## pristine rutile GeO₂(110), etch step *GeBr2 + HBr(g) → *GeBr2-Br + H (on 1 O) (HBr splitting its H-Br bond; once the site has reacted with 2 HBr), 1.07 nm² slab model
r2SCAN+rVV10 results
remark: not checked against measurements; sensitive to the slab's thickness
adsorption energy before reaction (negative if bound): -0.54 eV

## Si(111), with one OH on each top Si atom, reaction O-H* + Ti(NMe2)4 → O-Ti(NMe2)3* + HNMe2 (first ligand exchange), lateral cell size 1.15 nm²
RPBE//r2SCAN+rVV10 results
remark: not checked against measurements
adsorption energy before reaction (negative if bound): 0.58 eV
reaction energy (from the separated reactants to the separated products): -0.05 eV
reaction energy (from the separated reactants to the separated products, at the best site found): -0.25 eV
reaction energy (from the separated reactants to the adsorbed products, before desorption): 0.74 eV
desorption energy of the gaseous product: -0.79 eV

## β-Si₃N₄(0001) with NH₂ at 6.0 × 10¹⁴ cm⁻² and NH at 6.0 × 10¹⁴ cm⁻², reaction N-AlMe(OiPr)* + N2H4 → N-Al(OiPr)(NHNH2)* + CH4 (co-reactant's ligand exchange; following N-H* + AlMe2(OiPr) → N-AlMe(OiPr)* + CH4; the grafted Al is bonded to one N and two NH2 of the surface), lateral cell size 1.50 nm²
HSE06-D3(BJ)//r2SCAN+rVV10 results
remark: not checked against measurements
adsorption energy before reaction (negative if bound): -0.51 eV
reaction energy (from the separated reactants to the separated products): -1.01 eV
reaction energy (from the separated reactants to the adsorbed products, before desorption): -1.18 eV
desorption energy of the gaseous product: 0.17 eV

## clean 2×1 two-atomic-layer Ge film on Si(001), reaction SiH3CH3(g) → SiH2CH3* + H* (dissociative adsorption) at the two atoms of one dimer (bare Ge and bare Ge), lateral cell area of 2.36 nm²
RPBE//r2SCAN+rVV10 results
remark: not checked against measurements
adsorption energy before reaction (negative if bound): 0.09 eV
reaction energy (from the separated reactants to the product): -0.72 eV

## hydroxylated α-cristobalite SiO₂(101) (single silanols, 4.9 OH/nm²), reaction O-Zr(NMe2)(OH)2* + H2O → O-Zr(OH)3* + HNMe2 (co-reactant's ligand exchange; following O-H* + Zr(NMe2)4 → O-Zr(NMe2)3* + HNMe2 and then O-Zr(NMe2)3* + H2O → O-Zr(NMe2)2(OH)* + HNMe2 and then O-Zr(NMe2)2(OH)* + H2O → O-Zr(NMe2)(OH)2* + HNMe2; the grafted Zr is bonded to one O and one OH of the surface), lateral cell size 1.63 nm²
RPBE//r2SCAN+rVV10 results
remark: not checked against measurements
adsorption energy before reaction (negative if bound): -0.39 eV
reaction energy (from the separated reactants to the separated products): -0.65 eV
reaction energy (from the separated reactants to the adsorbed products, before desorption): -0.83 eV
desorption energy of the gaseous product: 0.18 eV

## Ge(111) whose top-layer Ge atoms each carry one H, etch step (*Ge)GeH2F + H(g) → *Ge• + GeH3F(g) (H• breaking the last Ge-Ge back bond), A = 1.25 nm² per surface cell
HSE06-D3(BJ)//r2SCAN+rVV10 with a ωB97M-V cluster correction results
remark: not checked against measurements
adsorption energy before reaction (negative if bound): 0.04 eV
reaction energy (from the separated reactants to the separated products): -0.96 eV
reaction energy (from the separated reactants to the adsorbed products, before desorption): -1.23 eV
desorption energy of the gaseous product: 0.27 eV